DFT results

We ran HSE06 on AuSn2Bi3 (Cc) and found that its cell volume per atom is 37.0 Å³/atom. When MgTiIrAl (F-43m) is calculated with mBEEF, the cell volume per atom is 14.8 Å³/atom.